Mo(CO)4/Mo5Si3(110) (Si-terminated)
functional: rev-vdW-DF2
remark: this method missed its lab check
formation energy ΔE$_f$ with respect to solid molybdenum and gaseous CH$_4$, H$_2$O and H$_2$: 5.65 eV

AlCp adsorbed on Al/Sc-terminated Al3Sc(111)
functional: rev-vdW-DF2
remark: this method missed its lab check
formation energy (against AlCp(g)): -1.71 eV
reaction energy of formation from solid aluminum, gaseous CH$_4$ and gaseous H$_2$: 5.01 eV

SiFN(CH$_3$)$_2$ adsorbed on C49 TiSi$_2$(021) with Si termination (a < c < b setting)
functional: optB88-vdW//rev-vdW-DF2
remark: the same calculation in rev-vdW-DF2 missed its lab check
ΔE$_f$ (references: CH$_4$(g), NH$_3$(g), SiH$_4$(g), HF(g), H$_2$(g)): -0.73 eV

AlHI* on Al-terminated RuAl(100)
functional: RPBE//rev-vdW-DF2
remark: the same calculation in rev-vdW-DF2 missed its lab check
reaction energy for formation from Al(s) and HI(g): -1.50 eV

an N vacancy near the interface of SiO2 on Si3N4, 5.0 Å into the amorphous Si3N4 from interface 2, at a site bonded to 3 Si, Fermi level at the VBM of amorphous Si3N4, against N2 molecules
functional: HISS
remark: one site in one model; not converged with the cell's size; not checked against measurements
E$_{form}$(q = -2): 10.19 eV
E$_{form}$(q = -3): 15.60 eV

CH$_3$C(CH)O/CoAl(110) with mixed Al/Co termination
functional: rev-vdW-DF2
remark: this method missed its lab check
formation energy (gas-phase references: CH$_4$, H$_2$O, H$_2$): 2.22 eV

CH2CHC adsorbed on Ni/Si-terminated NiSi(111)
functional: optB88-vdW//rev-vdW-DF2
remark: the same calculation in rev-vdW-DF2 missed its lab check
formation energy referenced to gas-phase CH$_4$ and H$_2$: 2.95 eV

Mo(PF2)2(PF3)2 adsorbed on Mo(110)
functional: RPBE//rev-vdW-DF2
remark: the same calculation in rev-vdW-DF2 missed its lab check; some starts fell apart, so it may be short-lived
formation energy ΔE$_f$ with respect to solid molybdenum and gaseous HF, PH$_3$ and H$_2$: -6.41 eV

CF3C(O)CC(CF)O adsorbed on Al-terminated θ-CuAl2(001)
functional: optB88-vdW//rev-vdW-DF2
remark: the same calculation in rev-vdW-DF2 missed its lab check; the surface itself rearranges; some starts fell apart, so it may be short-lived
formation energy (gas-phase reference states: H$_2$O, CH$_4$, HF, H$_2$): 6.84 eV

interstitial O in amorphous In-Zn oxide (In:Zn = 1:2), at a site where it rests at charge 0 as a peroxide ion, with O bonded to Zn at 1.95 Å, Zn at 2.30 Å, In at 2.31 Å, and O bonded to Zn at 1.93 Å, Zn at 2.11 Å, Zn at 2.41 Å, Fermi level at the conduction band minimum, against ½O2
functional: DD-PBE0
remark: a learned potential made the glass; not checked against measurements, and a related check on crystals missed; a single hole may be bound too weakly; one site in one model
E$_{form}$, charge state -1: -0.09 eV

SiH$_2$I* on Si-terminated NbSi$_2$(10-12)
functional: optB88-vdW//rev-vdW-DF2
remark: the same calculation in rev-vdW-DF2 missed its lab check; a bond is so stretched that an adsorbate may be little more than its pieces
formation energy (gas-phase references: SiH$_4$, HI, H$_2$): -1.86 eV

SiHN(C(CH3)(NCH3))(CH3) adsorbed on Rh(111)
functional: optB88-vdW//rev-vdW-DF2
remark: the same calculation in rev-vdW-DF2 missed its lab check; some starts fell apart, so it may be short-lived
formation energy (gas-phase reference states: CH$_4$, NH$_3$, SiH$_4$, H$_2$): 1.21 eV

SiH$_2$F/PtSi(011), Si-terminated, axes b < a < c
functional: r2SCAN+rVV10//rev-vdW-DF2
remark: the same calculation in rev-vdW-DF2 missed its lab check
formation energy (gas-phase references: HF, SiH$_4$, H$_2$): -2.17 eV

hole-induced peroxide defect (self-trapped holes, net charge +2) in amorphous In-Ga-Zn oxide of atomic ratio In:Ga:Zn = 10:1:1, on atoms at most a few Å from an O site at the VB maximum, starting bond distances to Zn/In/In = 1.99/2.00/2.05 Å, E$_C$ − E$_F$ = 0, ref. perfect film
functional: HSE06 (relaxed in HSE06)
remark: a learned potential made the glass; not checked against measurements, and a related check on crystals missed; one site in one model; includes a lasting rearrangement of the glass
E$_{form}$, charge state +2: 2.57 eV

BNB adsorbate on Ir(111)
functional: rev-vdW-DF2
remark: this method missed its lab check
formation energy (gas-phase references: BH$_3$, NH$_3$, H$_2$): -2.99 eV

C2 adsorbate on Ru(10-11)
functional: r2SCAN+rVV10//rev-vdW-DF2
remark: the same calculation in rev-vdW-DF2 missed its lab check
formation energy referenced to gas-phase CH$_4$ and H$_2$: 2.75 eV